Simulation summary

bare Ir(111) slab, surface Ir atom (bonded to 9 Ir, and to Si of the adsorbate; 0.1 Å above the adsorbate-free surface's top heavy atom) beside intact adsorbed SiBr4, at a coverage of 0.98/nm² / RPBE ΔSCF on r²SCAN+rVV10 geometries (remark: its lab check passed, but had no case like this; at best metastable, as a reacted form is lower) / binding energy of the Ir 4f7/2 photoemission line (zero at the Fermi level, calibrated using one measured line) 60.50 eV / Ir 4f7/2 relative binding energy (substrate line set to zero) -0.31 eV